{"compound": "4H-zinc monosulfide", "system": "[1-100], [11-20] shear strain component = +2.25%", "method": "Stillinger-Weber (force field)", "strain energy [meV per atom]": 0.706, "shear stress component [GPa]": 0.536}